First-principles data

Q: What does r2SCAN meta-GGA give for Y2CuAu in Amm2?
A: The stiffness matrix element C$_{11}$ is 116 GPa, the stiffness matrix element C$_{12}$ is 59.4 GPa, the stiffness matrix element C$_{13}$ is 71.3 GPa, the stiffness matrix element C$_{22}$ is 95.6 GPa, the stiffness matrix element C$_{23}$ is 70.3 GPa and the stiffness matrix element C$_{33}$ is 113 GPa.

Q: What does r2SCAN meta-GGA give for CaGaRh$_{3}$Si in P$\bar{6}$m2?
A: The stiffness matrix element C$_{11}$ is 223 GPa, the stiffness matrix element C$_{12}$ is 80.3 GPa, the stiffness matrix element C$_{13}$ is 125 GPa, the stiffness matrix element C$_{33}$ is 283 GPa and the stiffness matrix element C$_{44}$ is 83.9 GPa.

Q: What does r²SCAN+rVV10 give for AuLaTe$_{2}$ in Pbcm?
A: The stiffness matrix element C$_{11}$ is 72.1 GPa, the stiffness matrix element C$_{12}$ is 30.4 GPa, the stiffness matrix element C$_{13}$ is 34.9 GPa, the stiffness matrix element C$_{22}$ is 85.0 GPa, the stiffness matrix element C$_{23}$ is 43.6 GPa and the stiffness matrix element C$_{33}$ is 72.5 GPa.

Task: estimate the r²SCAN+U result for CrInO$_{6}$Sb in P4$_{2}$nm.
Answer: stiffness matrix element C$_{11}$ 273 GPa, stiffness matrix element C$_{12}$ 184 GPa, stiffness matrix element C$_{13}$ 152 GPa, stiffness matrix element C$_{33}$ 418 GPa, stiffness matrix element C$_{44}$ 58.9 GPa and stiffness matrix element C$_{66}$ 202 GPa

Q: What does r2SCAN meta-GGA give for AlIr$_{5}$Sc$_{4}$ in P4/mmm?
A: The stiffness matrix element C$_{11}$ is 279 GPa, the stiffness matrix element C$_{12}$ is 157 GPa, the stiffness matrix element C$_{13}$ is 140 GPa, the stiffness matrix element C$_{33}$ is 297 GPa, the stiffness matrix element C$_{44}$ is 95.9 GPa and the stiffness matrix element C$_{66}$ is 101 GPa.

Task: estimate the r2SCAN meta-GGA result for H-type lanthanum pyrosilicate.
Answer: stiffness matrix element C$_{24}$ 21.2 GPa, stiffness matrix element C$_{25}$ 14.9 GPa, stiffness matrix element C$_{26}$ 2.0 GPa, stiffness matrix element C$_{34}$ 26.5 GPa, stiffness matrix element C$_{35}$ 21.3 GPa and stiffness matrix element C$_{36}$ -3.4 GPa

Q: What does r2SCAN meta-GGA give for Nb$_{3}$S$_{5}$ in P1?
A: The stiffness matrix element C$_{44}$ is 67.0 GPa, the stiffness matrix element C$_{55}$ is 63.2 GPa, the stiffness matrix element C$_{66}$ is 65.6 GPa, the stiffness matrix element C$_{14}$ is -0.5 GPa, the stiffness matrix element C$_{15}$ is 14.7 GPa and the stiffness matrix element C$_{16}$ is -11.1 GPa.

Task: estimate the r2SCAN meta-GGA result for orthorhombic chromium monoboride.
Answer: stiffness matrix element C$_{11}$ 543 GPa, stiffness matrix element C$_{12}$ 143 GPa, stiffness matrix element C$_{13}$ 150 GPa, stiffness matrix element C$_{22}$ 616 GPa, stiffness matrix element C$_{23}$ 124 GPa and stiffness matrix element C$_{33}$ 577 GPa

Q: What does r2SCAN meta-GGA give for FeCo5 in C2/m?
A: The stiffness matrix element C$_{11}$ is 354 GPa, the stiffness matrix element C$_{12}$ is 142 GPa, the stiffness matrix element C$_{13}$ is 115 GPa, the stiffness matrix element C$_{22}$ is 350 GPa, the stiffness matrix element C$_{23}$ is 114 GPa and the stiffness matrix element C$_{33}$ is 396 GPa.

Task: estimate the r2SCAN meta-GGA result for NiP$_{4}$Si$_{4}$ in P1.
Answer: stiffness matrix element C$_{45}$ 1.8 GPa, stiffness matrix element C$_{46}$ 2.5 GPa and stiffness matrix element C$_{56}$ 0.3 GPa

Q: What does r2SCAN meta-GGA give for SrSiO$_{3}$ (strontium metasilicate) in Pna2$_{1}$?
A: The stiffness matrix element C$_{11}$ is 116 GPa, the stiffness matrix element C$_{12}$ is 54.0 GPa, the stiffness matrix element C$_{13}$ is 33.4 GPa, the stiffness matrix element C$_{22}$ is 117 GPa, the stiffness matrix element C$_{23}$ is 36.7 GPa and the stiffness matrix element C$_{33}$ is 93.5 GPa.

Task: estimate the r2SCAN meta-GGA result for Nd2Be2SiO7 in P-421m.
Answer: stiffness matrix element C$_{11}$ 301 GPa, stiffness matrix element C$_{12}$ 117 GPa, stiffness matrix element C$_{13}$ 99.8 GPa, stiffness matrix element C$_{33}$ 267 GPa, stiffness matrix element C$_{44}$ 84.5 GPa and stiffness matrix element C$_{66}$ 97.9 GPa

Task: estimate the r2SCAN meta-GGA result for Ag$_{5}$CaLa$_{4}$ in P4/mmm.
Answer: stiffness matrix element C$_{11}$ 67.3 GPa, stiffness matrix element C$_{12}$ 38.7 GPa, stiffness matrix element C$_{13}$ 40.9 GPa, stiffness matrix element C$_{33}$ 72.9 GPa, stiffness matrix element C$_{44}$ 21.7 GPa and stiffness matrix element C$_{66}$ 24.2 GPa

Task: estimate the r²SCAN+rVV10 result for Al$_{2}$MnTe$_{4}$ in I$\bar{4}$2m.
Answer: stiffness matrix element C$_{11}$ 52.8 GPa, stiffness matrix element C$_{12}$ 36.2 GPa, stiffness matrix element C$_{13}$ 23.3 GPa, stiffness matrix element C$_{33}$ 45.7 GPa, stiffness matrix element C$_{44}$ 20.5 GPa and stiffness matrix element C$_{66}$ 32.8 GPa

Task: estimate the r2SCAN meta-GGA result for Rb$_{2}$W$_{2}$O$_{7}$ (rubidium ditungstate) in P2$_{1}$/c.
Answer: stiffness matrix element C$_{46}$ -0.8 GPa

Task: estimate the r2SCAN meta-GGA result for C$_{2}$GeSe$_{3}$Y$_{6}$ in C2/m.
Answer: stiffness matrix element C$_{44}$ 81.4 GPa, stiffness matrix element C$_{55}$ 62.4 GPa, stiffness matrix element C$_{66}$ 53.1 GPa, stiffness matrix element C$_{15}$ 10.0 GPa, stiffness matrix element C$_{25}$ -3.3 GPa and stiffness matrix element C$_{35}$ -3.1 GPa